First-principles data

Compound & Symmetry & Case & Functional & Remark & Result \\
\hline
amorphous InGaZnO4 of low density (5.53 g/cm³) & - & O atom (bonded to 1 In, 1 Ga and 1 Zn; 3.56 Å from the defect) at an O vacancy (charge +2; the missing O was bonded to 1 In, 1 Ga and 1 Zn; nearest metals Ga at 1.8 Å, Zn at 1.8 Å, In at 2.2 Å, Zn at 2.8 Å and Zn at 3.3 Å) & HSE06 on r2SCAN geometries & such values missed their lab check; a learned potential made the glass & ¹⁷O quadrupolar coupling constant C_Q 5.22 MHz \\
gas-phase reaction e + BCl2(NCO) → NCO⁺ + BCl2 + 2e & - & - & r2SCAN-D4//ωB97X-D3(BJ) & not checked against measurements & thermochemical reaction threshold ΔE(0 K) 17.18 eV \\
TiN(100) (clean surface) & - & reaction Mo(PhEt)2 → C16H19Mo* + H* (by C-H scission, on the surface's metal atoms; Mo(PhEt)2 = bis(ethylbenzene)molybdenum) at a full inhibitor layer of butanethiol (bound by BuSH → C4H9S* + ½ H2; 5.6 per nm²), 1.78 nm² supercell, gas pressure 10 Pa & transition-state theory on r2SCAN+rVV10 & not checked against measurements; a structure isn't fully relaxed; from a constrained structure, not a true saddle; the inhibitors move aside, over an unknown barrier; the reference layer relaxed to a lower form; with estimated vibrations & log10 of the reactive sticking coefficient at 250 °C -43.6 \\
gas-phase dissociation OsCp⁺ → Os⁺ + Cp & - & - & ωB97M-V//ωB97X-D3(BJ) & not checked against measurements & E_diss at 0 K 5.56 eV \\
the gas-phase ion-pair formation e⁻ + TiCl3(NEt2) → TiCl3⁻ + NEt2⁺ (rearranged) + e⁻ & - & - & ωB97M-V//ωB97X-D3(BJ) & not checked against measurements; far from the other functionals & thermochemical reaction threshold ΔE(0 K) 5.82 eV \\
rutile TiO2 & - & (110) film clamped to the lattice of MoO2, space group Imma, the ideal rutile cell's axes a ≤ b, single domain at 0 K and fixed strain & PBEsol & the same calculation in r2SCAN+rVV10 missed its lab check; undoped rutile TiO2 comes out much too soft & smallest eigenvalue of the static dielectric tensor 36.8; second-largest principal static dielectric constant 82.9; largest eigenvalue of the static dielectric tensor 104 \\
α-quartz SiO2 & #154 & interstitial N, total magnetic moment 1 μB for q = 0 and 0 μB for q = -1 & HSE06 & such values missed their lab check & structural relaxation energy of the q = 0 state from the atomic positions of the q = -1 state 2.50 eV; Huang–Rhys factor in charge state 0, starting from the geometry of charge state -1 95; effective phonon frequency ħΩ for charge state 0 in the 0/-1 configuration coordinate diagram 24 meV; structural relaxation energy of the q = -1 state from the atomic positions of the q = 0 state 2.06 eV; Huang–Rhys factor in charge state -1, starting from the geometry of charge state 0 54; effective phonon frequency ħΩ for charge state -1 in the 0/-1 configuration coordinate diagram 34 meV \\
clean Mo(110) & - & Mo(CO)6 adsorbed on a full inhibitor layer of ethanol (bound by EtOH → C2H5O* + ½ H2; 5.9 per nm²), less one molecule per cell,, simulation cell cross-section 1.54 nm² & transition-state theory on r2SCAN+rVV10 & not checked against measurements; the adsorbed molecule has taken so much charge that it has all but reacted; the inhibitors move aside, over an unknown barrier; the reference layer relaxed to a lower form; with estimated vibrations & Arrhenius parameter Ea of molecular desorption at 250 °C 3.79 eV; log10 A (s⁻¹), molecular desorption, 250 °C 20.5; log10 of the rate constant for non-dissociative desorption in s⁻¹ at 150 °C -24.6; log10 of the rate constant for non-dissociative desorption in s⁻¹ at 250 °C -16.0; log10 of the rate constant for non-dissociative desorption in s⁻¹ at 350 °C -10.1 \\
GeO2 on Ge(110) & - & O atom (bonded to 2 Ge at 1.75 Å with an angle of 120°; 5.1 Å into the amorphous GeO2 from the interface) in a stack & HSE06 ΔSCF & atoms' shifts narrowly missed their lab check; one small model of the interface & EB − ⟨EB⟩ for O 1s (average taken inside the amorphous GeO2) -0.09 eV \\
BCl3 adsorbed at the fluorinated (10-10) face of wurtzite ZnO, 11.9 F per square nanometre & - & associative (non-dissociative) adsorption at 0.75 nm⁻² & r2SCAN+rVV10 & not checked against measurements; the surface is metastable, as it has a lower form; at best metastable, as a reacted form is lower in r2SCAN+rVV10; a bond of the surface opens & Ead (negative values indicate attraction to the surface) -1.12 eV \\
wurtzite GaN & #186 & Hg substituting for Ga, q = -1, without phonon-carrier scattering, orientational average & HSE06 (partly with r2SCAN force constants) + T-matrix and Boltzmann transport & the same calculation in r2SCAN missed its lab check on dopants that give free carriers; the defect's scattering is probably a little low; from a small supercell, whose images affect the defect strongly & lattice contribution to the thermal conductivity at room temperature with 1 × 10¹⁷ defects per cm³ 237 W/m·K; 300 K lattice thermal conductivity at a defect density of 1E18 cm-3 224 W/m·K; phonon contribution to the thermal conductivity at room temperature with 1 × 10¹⁹ defects per cm³ 182 W/m·K; kph (300 K, defect conc. 1e20 cm⁻³) 93.8 W/m·K; lattice thermal conductivity at room temperature for a defect concentration of 1 × 10²¹ cm⁻³ 29.3 W/m·K \\
a-In-Ga-O (cation ratio In:Ga = 3:1) & - & In atom (bonded to 6 O; 3.60 Å from the defect) at interstitial H (charge -1; as a hydroxyl; nearest metals In at 2.5 Å, In at 2.7 Å, In at 2.7 Å, In at 2.7 Å and In at 2.8 Å) & LAK on r2SCAN geometries & such values missed their lab check, which had only other elements; a learned potential made the glass; it may ionize in a larger cell; metals trap two of the electrons, and in HSE06 such forms are almost never as stable as charge +1 & nuclear quadrupole interaction constant C_Q(¹¹⁵In) -179 MHz \\
perovskite SrTiO3 with 1 Zr for Ti in 4 formula units & - & (001) film at 0% biaxial strain, space group P1, pseudocubic axes a ≤ b, single domain at 0 K and fixed strain & r2SCAN+rVV10 with PBEsol's Born charges and ε∞ & this method missed its lab check; for one orientation of the dopants; the cell is polar, so this may be a frozen ferroelectric's response; omits the quantum motion that keeps real SrTiO3 non-polar & directionally averaged static relative permittivity εr 77.7; static dielectric constant εs normal to the film plane 49.4; static dielectric constant along a 89.0; static εr along b 94.8; total (ionic + electronic) dielectric constant in the c direction 49.4 \\
clean Ru(0001) & - & intact adsorbed CH2, surface coverage 0.99 nm⁻² & r2SCAN on r2SCAN+rVV10 geometries & - & work function after adsorption 4.83 eV \\
zircon-type HfSiO4 & - & vacancy–vacancy complex (Vac_Si–Vac_O), lowest-energy structure taken separately for each charge & DD-r2SCAN & not checked against measurements & (-2/-3) triple acceptor level above the valence band 6.87 eV; pressure coefficient of ε(-2/-3) − EV 14 meV/GPa; d[EC − ε(-2/-3)]/dP 10 meV/GPa \\
polar orthorhombic (Pca21) HfO2 with Mg on 3.12% of the cation sites and compensating vacancies on 1.56% of the O sites & - & stress-free, one quasi-random Hf31MgO63 cell & HSE06 on r2SCAN+rVV10 geometries & not checked against measurements & calculated bandgap (counting any defect levels) 5.37 eV \\